## clean TiN(100) vs. a-SiO$_2$ with 4.1 OH/nm², initial uptake of (benzene)(1,3-cyclohexadiene)ruthenium after the inhibitor acetylacetone (enol) (100 Pa; a layer with a one-molecule gap in each cell wherever it stays), precursor at 10 Pa
transition-state theory on r²SCAN+rVV10 (no better than guessing on published processes) results
remark: this method missed its lab check on sticking probabilities; first steps on ideal surfaces, not a film's selectivity; one patch of a glass that a learned potential made; the limits are for a further step that takes 1 s or no time; the slab has a lower form; this approach missed its lab check on selectivity; uptake on SiO2 may be too low; uptake on TiN(100) is rough
lower bound of log10 of the TiN(100)-to-SiO$_2$ uptake-rate ratio at 150 °C: -19.2
lower bound of log10 of the TiN(100)-to-SiO$_2$ uptake-rate ratio at 250 °C: -17.7
lower bound of log10 of the TiN(100)-to-SiO$_2$ uptake-rate ratio at 350 °C: -16.7
upper limit of the base-10 logarithm of the uptake rate on TiN(100) relative to SiO$_2$ at 150 °C: -11.3
upper limit of the base-10 logarithm of the uptake rate on TiN(100) relative to SiO$_2$ at 250 °C: -6.4
upper limit of the base-10 logarithm of the uptake rate on TiN(100) relative to SiO$_2$ at 350 °C: -3.1